Simulation summary

- CF₂ adsorption on fluorinated monoclinic HfO₂(001), bridging F coverage 7.6 nm⁻², coverage 0.95 per nm², reacted: split into CF (on Hf and O) and F (on Hf), 1 C-F bond opened: ωB97M-V//r2SCAN+rVV10 (remark: not checked against measurements; one of several forms of this termination; the surface is metastable, as it has a lower form; other products may be lower) reactive adsorption energy relative to the gas-phase molecule (negative = exothermic) -2.80 eV